compound, symmetry, case, theory, surface energy γ [J/m²]
sodium copper trifluoride, "P2₁/c, #14", "(010)-oriented surface, top layer F, then F and Na", r2SCAN, 0.54
ordered SnTe₀.₂Se₀.₈, "I4, #79", "(100)-oriented surface, top layer half a layer of SnTe, then SnSe", r²SCAN+rVV10, 0.33
Ba3Zn2As4, C2/m, "(001) surface, ending in Ba over As", r²SCAN+rVV10, 0.75
GaIrS, Pmn21, "(010) surface, ending in S over Ir", r2SCAN, 1.19